{"formula": "ordered AlP₀.₅Sb₀.₅", "sg": "P-4m2", "xc": "DFT-PBEsol", "unit-cell edge length a [Å]": 4.104, "lattice constant c [Å]": 5.817}